At the r²SCAN+rVV10 level, RbPdSe (C2/m) shows a Pd 4d PDOS at EF (states/eV/Pd atom) of 0.32 and a Se 4p PDOS at EF (states/eV/Se atom) of 0.36.
At the r2SCAN level, FeNi₂Pt (P4/mmm) shows a Fe 3d PDOS at EF (states/eV/Fe atom) of 0.36, a Ni 3d PDOS at EF (states/eV/Ni atom) of 0.63 and a Pt 5d PDOS at EF (states/eV/Pt atom) of 0.24.